Cr1 O3 Si1 (C2/c) by r²SCAN+U shifted to the HSE06 gap → theoretical onset above band gap 0.24 eV, onset of direct absorption at 10 per μm 6.81 eV, direct absorption at 589 nm 0.00 per μm, efficiency of an ideal solar cell 0.5 μm thick by direct absorption 3.4 %
RbAgSe (P6$_3$/mmc) by r²SCAN+rVV10 shifted to the HSE06 gap → theoretical onset above band gap 0.01 eV, onset of direct absorption at 10 per μm 2.25 eV, direct absorption at 589 nm 8.5 per μm, efficiency of an ideal solar cell 0.5 μm thick by direct absorption 32.7 %
PSe$_3$Cl (P2$_1$) by r²SCAN+rVV10 shifted to the HSE06 gap → theoretical onset above band gap 0.17 eV, onset of direct absorption at 10 per μm 3.01 eV, direct absorption at 589 nm 0.00 per μm, efficiency of an ideal solar cell 0.5 μm thick by direct absorption 8.1 %
RuAsTe (P21) by r²SCAN shifted to the HSE06 gap → theoretical onset above band gap 0.22 eV, onset of direct absorption at 10 per μm 1.79 eV, direct absorption at 589 nm 21 per μm, efficiency of an ideal solar cell 0.5 μm thick by direct absorption 24.6 %
K$_3$O(NO$_2$) (I4cm) by r²SCAN shifted to the HSE06 gap → theoretical onset above band gap 0.08 eV, onset of direct absorption at 10 per μm 1.49 eV, direct absorption at 589 nm 21 per μm, efficiency of an ideal solar cell 0.5 μm thick by direct absorption 22.7 %
K$_4$PuO$_5$ (P$\bar{1}$) by r²SCAN shifted to the HSE06 gap → theoretical onset above band gap 0.03 eV, onset of direct absorption at 10 per μm 2.40 eV, direct absorption at 589 nm 0.00 per μm, efficiency of an ideal solar cell 0.5 μm thick by direct absorption 10.8 %
Sr$_3$PdIrO$_6$ (C2/c) by r²SCAN shifted to the HSE06 gap → theoretical onset above band gap 0.06 eV, onset of direct absorption at 10 per μm 2.43 eV, direct absorption at 589 nm 9.1 per μm, efficiency of an ideal solar cell 0.5 μm thick by direct absorption 28.4 %
Ba$_5$Bi$_4$ (Cmce) by r²SCAN+rVV10 shifted to the HSE06 gap → theoretical onset above band gap 0.45 eV, onset of direct absorption at 10 per μm 1.52 eV, direct absorption at 589 nm 35 per μm, efficiency of an ideal solar cell 0.5 μm thick by direct absorption 7.8 %
K2 O4 Pt1 Rb1 (I-4m2) by r²SCAN shifted to the HSE06 gap → theoretical onset above band gap 0.04 eV, onset of direct absorption at 10 per μm 2.34 eV, direct absorption at 589 nm 1.3 per μm, efficiency of an ideal solar cell 0.5 μm thick by direct absorption 17.5 %
Tl$_3$Mg$_2$SbS$_6$ (C2/m) by r²SCAN shifted to the HSE06 gap + spin-orbit coupling → theoretical onset above band gap 0.07 eV, onset of direct absorption at 10 per μm 1.87 eV, direct absorption at 589 nm 11 per μm, efficiency of an ideal solar cell 0.5 μm thick by direct absorption 13.6 %
SbPoCl (P3m1) by r²SCAN+rVV10 shifted to the HSE06 gap → theoretical onset above band gap 0.51 eV, onset of direct absorption at 10 per μm 1.94 eV, direct absorption at 589 nm 15 per μm, efficiency of an ideal solar cell 0.5 μm thick by direct absorption 20.7 %
K$_2$AgClF$_6$ (P$\bar{1}$) by r²SCAN shifted to the HSE06 gap → theoretical onset above band gap 0.23 eV, onset of direct absorption at 10 per μm 4.87 eV, direct absorption at 589 nm 0.00 per μm, efficiency of an ideal solar cell 0.5 μm thick by direct absorption 2.9 %